DFT results

Task: estimate the r²SCAN result for MnO$_{2}$Zn(112) in I-42d (remark: may be polar).
Answer: E$_{surf}$ 1.35 J/m²

Q: What does r²SCAN give for AuO$_{2}$Ru in Cmc2$_{1}$?
A: The ΔE$_{f}$ is -0.84 eV per atom.

Task: estimate the rev-vdW-DF2 result for TiSnSe3 in Pnma.
Answer: ΔE$_{f}$ -0.85 eV per atom

Task: estimate the r²SCAN result for MnCoAl2 in Fm-3m (no spin).
Answer: ΔE$_{f}$ -0.15 eV per atom

Q: What does r2SCAN+rVV10 give for MgCN2 in I-42d?
A: The magnetization M is 0.00 Bohr magnetons per atom.

Task: estimate the r²SCAN result for KBaHgSb in P4/nmm.
Answer: mass per unit volume 5.63 g/cm^3, E$_{compound}$ − E$_{competing}$ phases 8 meV atom⁻¹ and cohesive energy 2.28 eV per atom

Q: What does r²SCAN give for AsCa$_{3}$P in Pnma?
A: The incompressibility is 48 GPa.

Q: What does r2SCAN+U give for BaLaMnF7 in P21/c (remark: the magnetic order is undecided)?
A: The largest local moment is 4.28 μ_B, the net magnetization is 0.40 T and the energy change from FM to the most stable non-FM ordering is 0.0 meV per magnetic atom.